Computed values

MnP-type NiSi (Pnma), Ag on Ni's site next to a vacancy of Ni, in the lowest form on its migration path by DFT-r2SCAN (remark: a rival form or path lies close; not checked against measurements) => algebraically smallest eigenvalue of P$_{ij}$, the elastic dipole tensor (positive if the crystal expands) 3.8 eV, intermediate principal elastic dipole component (sign convention: positive = expansive) 5.2 eV, largest eigenvalue of the defect force-dipole tensor (positive when the defect expands the lattice) 5.4 eV
a-Al$_{2}$O$_{3}$ slab with 7.2 surface OH per nm², reaction nPrCOOH → C4H7O2* + H* (by O-H scission; nPrCOOH = butanoic acid), 1.11 nm² supercell by optB88-vdW//r2SCAN+rVV10 (remark: r2SCAN+rVV10 missed its lab check on barriers; one patch of a glass that a learned potential made; the slab has a lower form) => barrier height measured from the adsorbed state 0.35 eV, apparent barrier (transition state vs. separated reactants) -1.21 eV
free-standing (011) slab of polar orthorhombic (Pca21) HfO$_{2}$ with 6 cation layers, polar along c, added OH⁻/H⁺ ion pairs at 1 per 37 Å² cell, anion on the positive face and cation on the negative by r2SCAN+rVV10 (remark: not checked against measurements) => in-plane surface stress τ in the direction of the 5.22 Å cell vector (positive in tension) -0.17 N/m, surface stress perpendicular to the 5.22 Å cell edge (tensile positive) 3.96 N/m, magnitude of the shear component of the surface stress along the 5.22 Å axis 0.16 N/m
dissociation of gas-phase BaCl⁺ into Ba⁺ and Cl by ωB97M-V//ωB97X-D3(BJ) (remark: not checked against measurements) => ΔE$_{diss}$(0 K) 4.93 eV
Mo on Hf's site in a stack of monoclinic HfO2(010) between Mo(110) electrodes, 2.2 Å from the outermost atomic plane of the electrode at interface 1, coordinated by 1 Mo and 5 O, 9.4×10¹³ cm⁻² by LAK (remark: one site in one model) => Bader electrons gained by the electrode from the defect -1.09, Bader partial charge of Mo 0.80 e
gaseous SnH(OH)3, name: hydridotrihydroxotin by B2GP-PLYP-D3(BJ)//ωB97X-D3(BJ) (remark: not checked against measurements) => vertical IE 11.15 eV, adiabatic ionisation potential (AIP) 10.41 eV, adiabatic electron affinity E$_{ea}$ 0.57 eV, vertical electron detachment energy of the anion 2.10 eV
amorphous SiO2 with 4.1 OH per nm², reaction [C7H17NO2Si]H* + MoO2Cl2 → [C7H17NO2Si]MoO2Cl* + HCl at a full inhibitor layer of (3-aminopropyl)triethoxysilane (bound by APTES + H* → SiC7H18NO2* + C2H6O; 1.4 per nm²), 1.45 nm² cell by rev-vdW-DF2//r2SCAN+rVV10 (remark: not checked against measurements; one patch of a glass that a learned potential made; the slab has a lower form) => apparent barrier (transition state vs. separated reactants) 0.49 eV, barrier height measured from the adsorbed state 1.34 eV, ΔE, separated reactants → adsorbed products 0.02 eV, reaction energy between isolated reactants and isolated products 0.38 eV
CH$_{3}$NH(ads) → CH$_{3}$N(ads) + H(ads) on Al-terminated RuAl(100) by optB88-vdW//rev-vdW-DF2 (remark: not checked against measurements) => reaction energy E$_{rxn}$, non-interacting separate adsorbates 0.54 eV
F-terminated m-ZrO$_{2}$(-111) (18.0 F nm⁻²), reaction ZrI3* + F* + HI(g) → ZrI4* + HF(g) at a top Zr atom (originally bonded to already come out onto the surface, 6.4 Å from its site, and has 6 F), rebuilt surface structure, A$_{cell}$ = 1.33 nm² by rev-vdW-DF2//r2SCAN+rVV10 (remark: not checked against measurements; a state may be metastable; includes a rearrangement of the surface; the surface has many rebuilt forms, and lower ones may exist; the surface is metastable, as it has a lower form) => energy change on ligand uptake 0.50 eV
aqueous GeH$_{2}$(SiH$_{3}$)-SiH$_{3}$ + H$_{3}$PO$_{4}$ reaction (Ge–Si cleavage, SiGe cluster model), 3 additional explicit water molecules, 1 M etchant, direct pathway without adduct formation by LC-ωPBE-D3(BJ)/SMD//B3LYP-D4 (remark: this method missed its lab check; ωB97M-V's barriers for Ge and SiGe are far above those from measured etch rates) => effective activation Gibbs energy at 25 °C (maximum rise above the lowest preceding minimum, reactants included) 191.2 kJ/mol, log₁₀(k$_{TST}$/s⁻¹) per bond (25 °C, [etchant] = 1 M) -20.7
beta-N$_{4}$Si$_{3}$, niobium incorporated on the silicon sublattice, charge +1, atom: N with 2 Si at 1.75 Å and 1 Nb at 1.92 Å, 1.9 Å from the defect by PBEsol ΔSCF on r2SCAN geometries (remark: such values missed their lab check) => N 1s BE shift referenced to the same crystallographic site in the pristine host 0.59 eV, N 1s core-level shift with respect to the site-averaged pristine bulk value 0.69 eV
H-terminated Si(110) except at the reaction site, reaction PH3(g) → PH2* + H* (dissociative adsorption; PH2 goes to the Si atom and H to the Ge atom) at two bonded surface atoms (bare Si and bare Ge), 1.25 nm² surface cell by transition-state theory on RPBE//r2SCAN+rVV10 (remark: r2SCAN+rVV10 missed its lab check on barriers) => log10(rate/s⁻¹) per free site from the gas at 1 Torr, 400 °C -0.3, log10(rate/s⁻¹) per free site from the gas at 1 Torr, 600 °C 0.3, log10(rate/s⁻¹) per free site from the gas at 1 Torr, 800 °C 0.7, log10(rate/s⁻¹) per free site from the gas at 1 Torr, 1000 °C 1.0, log10 of the surface reaction rate constant in s⁻¹, starting from the adsorbed state, at 400 °C 8.0, log10 of the surface reaction rate constant in s⁻¹, starting from the adsorbed state, at 600 °C 9.1
c-BN, vacant boron site, lowest-energy structure taken separately for each charge by DFT-HSE06 (remark: not checked against measurements) => minimum eigenvalue of the elastic dipole tensor P(q = -2), electron chemical potential at the VBM (positive for a defect that expands the host) 0.2 eV, middle eigenvalue of the elastic dipole tensor, charge state -2, E$_{F}$ at the valence band maximum (positive for lattice expansion) 9.5 eV, P$_{1}$ in the -2 charge state for E$_{F}$ = E$_{v}$ (elastic dipole principal values ordered P$_{1}$ ≥ P$_{2}$ ≥ P$_{3}$, positive for dilatation of the crystal) 9.5 eV
the aqueous conversion of [In(SO4)2(H2O)4]⁻ (octahedral, singlet, ligand bound by 2 sulfuryl O) to [In(SO4)2(H2O)5]⁻ (pentagonal bipyramidal, singlet, ligand bound by 2 sulfuryl O), balanced by liquid water; ligand, in any protonation state: sulfate by ωB97M-V/SMD//B3LYP-D4 with 12 explicit outer waters and a learned potential's vibrations (remark: not checked against measurements; unsure by about 10 kJ/mol) => ΔG° at 25 °C 21.0 kJ/mol
amorphous multicomponent oxide with In, Ga and Zn cations in a mole ratio of 2:1:2, Ga atom (bonded to 5 O; 2.60 Å from the defect) at interstitial H (charge -1; as a hydroxyl; nearest metals Ga at 2.5 Å, Ga at 2.6 Å, Zn at 2.7 Å, Zn at 2.7 Å and Zn at 3.0 Å) by DFT-r2SCAN (remark: such values missed their lab check; a learned potential made the glass; it may ionize in a larger cell; metals trap two of the electrons, and in HSE06 such forms are almost never as stable as charge +1; includes a lasting rearrangement of the glass) => C_Q(⁷¹Ga) -21.9 MHz, EFG asymmetry parameter η 0.11
InGaZnO$_{4}$ (amorphous, low density, 4.75 g/cm³), Ga atom (bonded to 4 O at 1.82 to 1.94 Å), pristine structure from quench run 4 by r2SCAN with semicore states (remark: such values missed their lab check; a learned potential made the glass; the sign means little, as η is near 1) => C_Q(⁷¹Ga) -22.4 MHz
clean W(110) surface, N atom (in C8H23N4Ti; bonded to 2 C and Ti) of reacted Ti(NMe2)4 (split into C8H23N4Ti (on W) and H (on W)), adsorbed at a surface density of 0.88 × 10¹⁴ per cm² by PBEsol ΔSCF on r2SCAN+rVV10 geometries (remark: its lab check passed, but had no case like this; other products may be lower; the hole is probably overscreened in this small cell; a charge-transfer final state, so the main line may lie higher) => N 1s binding energy (referenced to the Fermi level, calibrated to one measured line) 398.36 eV
N_Si at a Si dangling-bond site backed by three Si atoms near the Si(001)/Al$_{2}$O$_{3}$ interface, 0.9 Å deep in Si, interface 1, top Al$_{2}$O$_{3}$/Si(001) interface by DFT-r2SCAN (remark: one site in one model; one charge is only metastable; the same calculation in HSE06 missed its lab check) => 0/-1 trap level above the silicon valence band edge 1.38 eV, 0/-2 trap level above the silicon valence band edge 1.17 eV, -1/-2 trap level above the silicon valence band edge 0.95 eV
amorphous multicomponent oxide with In, Ga and Zn cations in a mole ratio of 1:1:2, O atom (bonded to 1 Ga and 2 Zn at 1.80 to 1.89 Å), pristine structure from quench run 3 by r2SCAN with semicore states (remark: such values missed their lab check; a learned potential made the glass) => C_Q(¹⁷O) 4.84 MHz
gaseous GeMeF, name: fluoro(methyl)germanium by binary-encounter-Bethe (BEB) theory on Hartree-Fock orbitals with an ωB97M-V threshold (remark: not checked against measurements) => total ionisation cross section σ$_{ion}$ for 10 eV electrons 0.136 Å², total ionisation cross section σ$_{ion}$ for 12 eV electrons 0.528 Å², total ionisation cross section σ$_{ion}$ for 15 eV electrons 1.07 Å², total ionisation cross section σ$_{ion}$ for 20 eV electrons 2.54 Å², total ionisation cross section σ$_{ion}$ for 30 eV electrons 4.78 Å², total ionisation cross section σ$_{ion}$ for 50 eV electrons 6.62 Å²
Al solute at the (10-13)[1-210] symmetrical tilt grain boundary in hcp Ru, Ru-site substitution, d = 3.6 Å from the GB plane, GB area per solute 0.67 nm² by DFT-r2SCAN (remark: this method missed its lab check) => energy change on moving the solute from a substitutional site in bulk Ru to the segregation site -0.01 eV
amorphous In-Ga-Zn oxide (In:Ga:Zn = 3:2:1), O atom (neighbours Ga at 1.82 Å (which has 3 O), In at 2.12 Å (5 O), In at 2.24 Å (6 O); 2.9 Å from the defect) at an O vacancy (charge +1; the missing O was bonded to 1 In and 2 Ga; nearest metals Ga at 1.8 Å, Ga at 2.1 Å, In at 2.6 Å, Ga at 3.3 Å and Zn at 3.6 Å) by HSE06 on r2SCAN geometries (remark: a learned potential made the glass; it may ionize in a larger cell; this form is never the stable one in HSE06) => s-orbital spin population in the atom's PAW sphere 0.007 electrons, p-electron spin moment of the atom within its PAW sphere 0.056 electrons
clean Cu(111) surface, C atom (in C5CrO5; bonded to O and Cr) of reacted Cr(CO)6 (split into C5CrO5 (on Cu) and CO (on Cu)), adsorbed at a surface density of 1.14 × 10¹⁴ per cm² by RPBE ΔSCF on r2SCAN+rVV10 geometries (remark: its lab check passed, but had no case like this; other products may be lower; a charge-transfer final state, so the main line may lie higher) => C 1s binding energy (referenced to the Fermi level, calibrated to one measured line) 285.92 eV
pristine (001) facet of β-phase Mo$_{2}$N, surface Mo atom (bonded to 3 N; 0.3 Å below the surface's top heavy atom; one of 8 alike) by PBEsol ΔSCF on r2SCAN+rVV10 geometries (remark: its lab check passed, but had no case like this) => Mo 3d5/2 chemical shift referenced to the substrate's own Mo 3d5/2 line -0.12 eV
dimerized silicon (100)-(2×1) whose dimers each carry one hydrogen atom and one NH$_{2}$ group, the latter always on the same side of the row, reaction N-H* + BCl3 → N-BCl2* + HCl (first ligand exchange), 1.18 nm² supercell by r2SCAN+rVV10 => change in slab dipole per cell along the outward normal from before to after the step, once any volatile product has left -0.16 e Å
B diffusing outward at the Mo(110) surface, 1.8 B nm⁻², initial state: lowest-energy site 2.15–4.3 Å deep, final state: lowest-energy site ≤ 2.15 Å deep by RPBE on rescaled rev-vdW-DF2 geometries (remark: not checked against measurements) => zero-point-exclusive overall barrier height 0.99 eV
bilayer HfS$_{2}$ in antiparallel alignment as it slides from the AbC AcB to the AbC BaC configuration, +2% equibiaxial strain, bottom-up stacking notation, uppercase anions by r2SCAN+rVV10 (remark: not checked against measurements) => maximum shear stress along the interlayer sliding path 247 MPa, single-layer 2D elastic constant C$_{11}$ 80.5 N/m, single-layer 2D elastic constant C$_{12}$ 11.4 N/m
saturated AlN(10-10) with one Al–NH$_{2}$ bond per topmost Al and one N–H bond per topmost N, band of the C-H stretch of CH3 bonded to N (mixed with the antisymmetric C-H stretch of CH3 bonded to N; the 2nd highest in wavenumber of 3 such; one mode per cell) at the reacting site after the step N-H* + Hf(NMe2)4 → N-Hf(NMe2)3* + HNMe2, cell area 0.9 nm² by r2SCAN+rVV10 (remark: not checked against measurements; noisy force constants; the product may have lower forms) => infrared band strength per cell for out-of-plane polarisation 76 km/mol
amorphous In-Ga oxide (In:Ga = 1:1), O atom (neighbours Ga at 1.81 Å (which has 3 O), Ga at 1.96 Å (5 O), In at 2.19 Å (5 O); 3.11 Å from the defect) at an O vacancy (charge +1; the missing O was bonded to 1 In and 2 Ga; nearest metals Ga at 1.8 Å, Ga at 1.9 Å, In at 2.3 Å, In at 3.5 Å and Ga at 3.6 Å) by LAK on r2SCAN geometries (remark: a learned potential made the glass; this form is never the stable one in HSE06) => s-orbital spin population in the atom's PAW sphere 0.004 electrons, p-electron spin moment of the atom within its PAW sphere 0.050 electrons
the gas-phase dissociative ionization e⁻ + HCS → CH⁺ + S + 2 e⁻ by CCSD(T)//ωB97X-D3(BJ) (remark: not checked against measurements) => thermochemical threshold E$_{th}$(0 K) 16.52 eV
single gas-phase pair of neutral He and Mo atoms, zero of energy at infinitely separated atoms, lowest electronic state obtained by scalar-relativistic PBE0 (remark: not checked against measurements) => interaction energy ΔE$_{int}$ at 0.07 Å 9955.7 eV, interaction energy ΔE$_{int}$ at 0.1 Å 5812.4 eV, interaction energy ΔE$_{int}$ at 0.125 Å 4022.9 eV, interaction energy ΔE$_{int}$ at 0.15 Å 2914.7 eV, interaction energy ΔE$_{int}$ at 0.2 Å 1698.8 eV, interaction energy ΔE$_{int}$ at 0.25 Å 1101.6 eV
C (Fd-3m), Cl on C's site, charge -2, spin 1/2, about Cs symmetry by r2SCAN on HSE06 geometries => N↑ − N↓ summed over all C atoms 0.81 electrons, N↑ − N↓ summed over all Cl atoms 0.19 electrons